Calculated properties

Task: estimate the r²SCAN+rVV10 result for Ti(As) in As1 Br6 Fr2 Na1 [Fm-3m] (on 1 of 4 sublattice sites).
Answer: net spin magnetization integrated over the cell 1 Bohr magnetons and maximum atom-resolved spin moment 0.935 Bohr magnetons

Task: estimate the GGA-PBEsol result for Cl substituting for F (site 5 of 6) in AuAs2F12 [P-1] (1 in 24).
Answer: density of states N(E) averaged over approximately EF ± 0.4 eV 0.165 states/eV per atom

Q: What does r²SCAN+D3(BJ) give for a (0001)-oriented Rh3 Ta1 surface [P6_3/mmc] (thickness t = 13.3 Å)?
A: The density of states N(E) averaged over approximately EF ± 0.2 eV is 0.831 states/eV per atom.

Task: estimate the r²SCAN result for Ge1 Te2 Y3 [P-3m1].
Answer: density of states N(E) averaged over approximately EF ± 0.4 eV 0.322 states/eV per atom

Task: estimate the HSE result for a neutral Y interstitial in FrY2F7 [Cmmm] (30-atom cell).
Answer: calculated widest band gap in the vicinity of the Fermi level 6.634 eV, calculated occupied-unoccupied gap 0.682 eV, net spin magnetization integrated over the cell 1 Bohr magnetons and maximum atom-resolved spin moment 0.209 Bohr magnetons

Q: What does GGA-PBEsol give for Rh4Pt [I4/m]?
A: The average volume per atom is 13.8 A^3/atom.

Task: estimate the r²SCAN result for the (10-10) surface of PtCu4Ga [P-3m1] (10.8 Å film).
Answer: average distance from each atom to its closest neighbor 2.475 Å, slab thickness between the outermost nuclei 8.998 Å and minimum interatomic distance 2.457 Å

Q: What does HISS give for GaAs (gallium arsenide) [P4_2/mnm]?
A: The calculated widest band gap in the vicinity of the Fermi level is 1.601 eV and the calculated occupied-unoccupied gap is 1.601 eV.
When GaAs (phase not stated) is measured, the band gap is 1.43 eV (low-temperature grown).

Task: estimate the r²SCAN+SOC result for neutral V(Al) in Al1 Mo2 [P-3m1] (27-atom supercell, Al-rich conditions).
Answer: formation enthalpy 2.91 eV

Q: What does GGA-PBEsol give for Cd(Na) in ordered Cs1.5Na1.5As [R-3m] (on 1 of 12 sublattice sites) (remark: doubtful)?
A: The net spin magnetization integrated over the cell is 0.265 Bohr magnetons and the maximum atom-resolved spin moment is 0.007 Bohr magnetons.

Task: estimate the r²SCAN+D3(BJ)-ATM+SOC result for Al3 Mg1 Ru2 [P4/mmm].
Answer: average volume per atom 14.6 A^3/atom

Task: estimate the PBEsol+DMFT result for neutral V(H) (site 2 of 2) in H5 Ni1 Sr2 [I4mm] (32-atom supercell).
Answer: largest paramagnetic-state d-shell local moment at long times 0.459 Bohr magnetons and largest instantaneous d-shell magnetic moment 0.970 Bohr magnetons

Task: estimate the B1WC result for Zn(Sb) (site 3 of 3) in Ge1 Sb3 Sc1 Te7 [P3m1] (on 1 of 9 sublattice sites) (remark: doubtful).
Answer: net spin magnetization integrated over the cell 0.500 Bohr magnetons and maximum atom-resolved spin moment 0.099 Bohr magnetons

Q: What does r²SCAN+SOC give for neutral N(C) (next to 6 Ta) in C2 N3 Ta4 W1 [P3m1] (40-atom supercell)?
A: The density of states N(E) averaged over approximately EF ± 0.4 eV is 0.249 states/eV per atom.

Q: What does r²SCAN give for neutral Mg(Ga) in Ga2 Mg1 Pt2 Zn2 [R-3m] (28-atom supercell)?
A: The average displacement of first-nearest-neighbor atoms away from the defect site is 0.062 Å and the largest atomic shift in the host crystal is 0.223 Å.

Task: estimate the r²SCAN result for neutral Te(i) in Cd1 S3 Te1 Zn3 [Cm] (32-atom supercell).
Answer: largest atomic shift in the host crystal 1.599 Å